- ordered Ge0.0625Si0.9375 (space group #1): HSE06 with spin-orbit coupling where it matters, at 300 K HSE06 hole DOS mass 0.76 m₀
- Zr4AgIn3 (space group I4/mmm): DFT-r2SCAN bulk modulus B 103 GPa
- CdBeS2 (space group #122), Va_S^{0}, in the sulfur-rich limit: DFT-r2SCAN formation energy 3.25 eV
- Y5Te7 (space group #12): DFT-r2SCAN elongation of the crystal's equilibrium form 1.01, Wulff shape flatness 1.157, largest {hkl} Wulff area fraction 57 %, average surface energy of the equilibrium crystal shape 0.42 J m-2, E_form (5 nm NP) -1.525 eV atom⁻¹, equilibrium crystal shape (ECS) sphericity Ψ 0.84
- Ir3Si2 (space group #164), (11-20) facet: DFT-r2SCAN surface formation energy 2.33 J m-2
- α-Bi2O3 (space group P21/c): r²SCAN+rVV10 E_f -1.35 eV atom⁻¹ [measured: formation enthalpy = -574 kJ/mol (monoclinic, 298 K)]
- Y2In (space group #194): DFT-PBEsol crystal density 5.95 g/cc, E_hull (compound itself excluded from the hull) -5 meV per atom, DOS at E_F 1.39 per eV per atom
- GeSb2Te4 (GST124) (space group #160): a fit to the RPA's screening (on r²SCAN's bands) inverse screening length 1.17 Å⁻¹
- BaSnO2 (space group #14), (010) facet: band alignment in G0W0 (on r²SCAN's bands) G₀W₀ ionization energy (IE) of the lowest-energy facet 4.48 eV, one-shot GW electron affinity at the most stable facet 1.74 eV
- HgTeSe2 (space group P21/c): r²SCAN+rVV10 shear elastic modulus 9 GPa, E 24 GPa
- beta-zinc pyrovanadate (space group #12): DFT-r2SCAN theoretical band gap E_g 2.40 eV
- SrSnS3 (space group #62): r²SCAN+rVV10 bulk modulus B 60 GPa
- ordered Hf0.25Zr0.75N (space group #166), (01-18) facet: RPBE DFT (RPBE) adsorption energy for O* -1.067 eV
- Ca2Ti3O8 (space group #12): the study of doping limits (r²SCAN, against HSE06's band edges) E_C − E_F at the n-type doping limit -0.324 eV, p-type pinning energy relative to the VBM 1.75 eV
- Sc12Al11AsN24 (space group #6): DFT-HSE06 E_f -1.49 eV atom⁻¹
- Ca7ZnF16 (space group #225): PBE0 theoretical band gap E_g 8.90 eV